crystal & space group & case & method & result \\
\hline
Pb6Se5Te & Pmmm & Br substituting for Se (site 2 of 3), 1 in 20 & MS1 & calculated width of the largest electronic gap close to E_F 0.368 eV; calculated highest occupied to lowest unoccupied eigenvalue gap 0.000 eV \\
trigonal Cd₂Zn₄S₃Te₃ & P3m1 & neutral S vacancy (next to 4 Zn), 48-atom cell, from the pure elements & PET-MAD-S 1.6 (machine-learned potential) & energy of formation 3.60 eV \\
monoclinic Cu₂CdGeSSe₃ & Cm & - & r2SCAN+D3(BJ) & effective mass of electrons 0.07 m_e \\
Y2Cr2CSi2 & C2/m & (100) surface, 4.3 Å film & DFT-PBEsol & magnetic moment 0.84 μB per atom \\